Simulation summary

We ran DFT-PBE on tetragonal trimolybdenum phosphide (I-42m, tetragonal) and found that its bulk modulus B is 256 GPa.
When CdI2-type VI2 (P-3m1) is calculated with DFT (r2SCAN), the ρ_calc is 4.94 g cm⁻³, the energy relative to the most stable decomposition products is -169 meV atom⁻¹ and the cohesive energy per atom is 3.26 eV/atom. When it is measured, the density is 5000 kg/m³ (hexagonal) and the cohesive energy is 3.4 eV per atom (heats of formation).
When orthorhombic IrPSe (Pca21, orthorhombic) is calculated with DFT (r2SCAN), the bulk modulus B is 183 GPa.
When Zr2Zn (I4/mmm) is calculated with DFT-PBE, the calculated bandgap is 0.00 eV.